{"formula": "BiVSe2", "sg": "C2, monoclinic", "xc": "r2SCAN meta-GGA", "shear modulus μ [GPa]": 19.4, "E [GPa]": 52.8, "Poisson's coefficient ν": 0.36, "density ρ [g cm⁻³]": 7.03, "bulk modulus [GPa]": 61.2, "A_U": 4.9}
{"formula": "YScS2", "sg": "R3m, rhombohedral", "xc": "r2SCAN meta-GGA", "shear modulus μ [GPa]": 62.9, "E [GPa]": 156, "Poisson's coefficient ν": 0.24, "density ρ [g cm⁻³]": 4.18, "bulk modulus [GPa]": 99.1, "A_U": 0.16}
{"formula": "Li7Sn2", "sg": "Cmmm, orthorhombic", "xc": "r2SCAN meta-GGA", "shear modulus μ [GPa]": 26.3, "E [GPa]": 60.6, "Poisson's coefficient ν": 0.15, "density ρ [g cm⁻³]": 2.98, "bulk modulus [GPa]": 28.8, "A_U": 1.3, "measured": "density 2.96 g/cm³ (orthorhombic, from lattice constants)"}
{"formula": "trirutile NiSb2O6", "xc": "r2SCAN+U", "shear modulus μ [GPa]": 103, "E [GPa]": 263, "Poisson's coefficient ν": 0.28, "density ρ [g cm⁻³]": 6.58, "bulk modulus [GPa]": 199, "A_U": 1.3}
{"formula": "ordered TiGa0.5Al0.5", "sg": "P4/mmm, tetragonal", "xc": "r2SCAN meta-GGA", "shear modulus μ [GPa]": 79.1, "E [GPa]": 196, "Poisson's coefficient ν": 0.24, "density ρ [g cm⁻³]": 5.07, "bulk modulus [GPa]": 125, "A_U": 0.70}
{"formula": "Ta3VRu", "sg": "C2/m, monoclinic", "xc": "r2SCAN meta-GGA", "shear modulus μ [GPa]": 85.3, "E [GPa]": 227, "Poisson's coefficient ν": 0.33, "density ρ [g cm⁻³]": 14.3, "bulk modulus [GPa]": 223, "A_U": 0.05}
{"formula": "ScGaF6", "sg": "Fm-3m, cubic", "xc": "r2SCAN meta-GGA", "shear modulus μ [GPa]": 51.5, "E [GPa]": 134, "Poisson's coefficient ν": 0.30, "density ρ [g cm⁻³]": 3.21, "bulk modulus [GPa]": 112, "A_U": 3.6}
{"formula": "Fe2GeO4", "sg": "I4_1/a, tetragonal", "xc": "r2SCAN+U", "shear modulus μ [GPa]": 64.6, "E [GPa]": 174, "Poisson's coefficient ν": 0.34, "density ρ [g cm⁻³]": 5.50, "bulk modulus [GPa]": 186, "A_U": 0.06, "measured": "Fe2GeO4 (Fd-3m): bulk modulus 196 GPa; Fe2GeO4 (spinel, Fd-3m): density 5.51 g/cm³ (calculated from cell)"}
{"formula": "Sr3Fe2HfO9", "sg": "P-3m1", "xc": "r2SCAN+U", "shear modulus μ [GPa]": 96.6, "E [GPa]": 242, "Poisson's coefficient ν": 0.25, "density ρ [g cm⁻³]": 6.32, "bulk modulus [GPa]": 163, "A_U": 0.01}
{"formula": "CsCl-type HfCo", "xc": "r2SCAN meta-GGA", "shear modulus μ [GPa]": 85.6, "E [GPa]": 216, "Poisson's coefficient ν": 0.26, "density ρ [g cm⁻³]": 12.4, "bulk modulus [GPa]": 152, "A_U": 0.01}
{"formula": "HfZrZn2Al", "sg": "Amm2, orthorhombic", "xc": "r2SCAN meta-GGA", "shear modulus μ [GPa]": 72.9, "E [GPa]": 181, "Poisson's coefficient ν": 0.24, "density ρ [g cm⁻³]": 8.10, "bulk modulus [GPa]": 117, "A_U": 0.36}
{"formula": "BiCr2IrO8", "sg": "Cmmm, orthorhombic", "xc": "r2SCAN+U", "shear modulus μ [GPa]": 102, "E [GPa]": 263, "Poisson's coefficient ν": 0.29, "density ρ [g cm⁻³]": 7.96, "bulk modulus [GPa]": 208, "A_U": 2.0}
{"formula": "SrLaZnRuO6", "sg": "Pc, monoclinic", "xc": "r2SCAN meta-GGA", "shear modulus μ [GPa]": 61.8, "E [GPa]": 164, "Poisson's coefficient ν": 0.33, "density ρ [g cm⁻³]": 6.56, "bulk modulus [GPa]": 155, "A_U": 0.19}
{"formula": "Ca8P5Br", "sg": "I-4", "xc": "r2SCAN meta-GGA", "shear modulus μ [GPa]": 30.4, "E [GPa]": 75.1, "Poisson's coefficient ν": 0.24, "density ρ [g cm⁻³]": 2.72, "bulk modulus [GPa]": 47.6, "A_U": 0.31}
{"formula": "Lu2Mo3O12", "sg": "C2/c, monoclinic", "xc": "r2SCAN meta-GGA", "shear modulus μ [GPa]": 38.9, "E [GPa]": 101, "Poisson's coefficient ν": 0.30, "density ρ [g cm⁻³]": 6.29, "bulk modulus [GPa]": 84.1, "A_U": 0.42}
{"formula": "La4GaSi3", "sg": "Pmm2, orthorhombic", "xc": "r2SCAN meta-GGA", "shear modulus μ [GPa]": 42.1, "E [GPa]": 104, "Poisson's coefficient ν": 0.23, "density ρ [g cm⁻³]": 5.55, "bulk modulus [GPa]": 64.1, "A_U": 0.39}